Calculated properties

Task: estimate the r²SCAN+rVV10 result for a Mo atom (in Cl4Mo; bonded to 4 Cl, and to 2 Ir of the surface) of the adsorbed product of the step MoCl5 → MoCl4* + Cl* on Ir(111) (clean surface) (at a coverage of 0.98/nm²) (remark: the product may have lower forms).
Answer: smallest bond length d(Mo–Cl) 2.28 angstrom, longest Mo–Cl bond length 2.44 angstrom, minimum Mo–Ir bond distance to the substrate 2.31 angstrom, distance from Mo to the farthest surface Ir atom bonded to it 2.92 angstrom and z coordinate relative to the highest non-hydrogen atom of the slab without adsorbate 2.3 angstrom